First-principles data

Ba2ZrRuO6 (C2/m, no. 12) by MACE-MPA-0 (machine-learned potential) (remark: without LO-TO splitting) => top zone-centre optical mode 633 cm^-1
Pd4GeSi (P-6, no. 174) by PET-OMAD-S (machine-learned potential) (remark: without LO-TO splitting) => top zone-centre optical mode 390 cm^-1
SrCaO2 (P-6m2) by PBE (remark: without LO-TO splitting) => top zone-centre optical mode 480 cm^-1
VS2, sheet, +0.75% uniaxial strain in its plane, at right angles to a shortest lattice vector by SevenNet-0 (machine-learned potential) (remark: without LO-TO splitting) => top zone-centre optical mode 345 cm^-1
CdHgTe2 (P3m1), at 4 GPa by LDA (remark: without LO-TO splitting) => top zone-centre optical mode 172 cm^-1
Cd4Zn3SeTe6 (R3m, no. 160) by PET-MAD-S 1.6 (machine-learned potential) (remark: without LO-TO splitting) => top zone-centre optical mode 195 cm^-1
Sc2In2AlN5 (R3m, no. 160) by PET-OMat-S+D3(BJ) (machine-learned potential) (remark: without LO-TO splitting) => top zone-centre optical mode 661 cm^-1
Ga3PAs2 (I-4m2, no. 119), using the Al3PAs2 cell parameters by PBE (remark: without LO-TO splitting) => top zone-centre optical mode 338 cm^-1
SrIn2Si2 (I4/mmm) by PBE (remark: without LO-TO splitting) => top zone-centre optical mode 368 cm^-1
dhcp palladium (P6_3/mmc, no. 194), under biaxial strain of +3% in the (0001) plane by GFN1-xTB (tight binding) (remark: without LO-TO splitting) => top zone-centre optical mode 197 cm^-1
WMoS4 (P-6m2) by optB88-vdW (remark: without LO-TO splitting) => top zone-centre optical mode 452 cm^-1
AlGaN2 (P3m1, no. 156), under biaxial strain of -1% in the (11-20) plane by r2SCAN (remark: without LO-TO splitting) => top zone-centre optical mode 735 cm^-1
YAlN2 (I41/amd) by PBEsol (remark: without LO-TO splitting) => top zone-centre optical mode 634 cm^-1
MgZn4O5 (P63mc) by MACE-MPA-0 (machine-learned potential) (remark: without LO-TO splitting) => top zone-centre optical mode 541 cm^-1
TaNbN2 (P-6m2) by PBE (remark: without LO-TO splitting) => top zone-centre optical mode 639 cm^-1
gray selenium (Se), under an applied pressure of 6 GPa by r2SCAN+D3(BJ) (remark: without LO-TO splitting) => top zone-centre optical mode 214 cm^-1; vs expt.: Se (trigonal, P3121) at ambient pressure: highest zone-centre phonon = 237 cm⁻¹ (A1 mode, Raman scattering)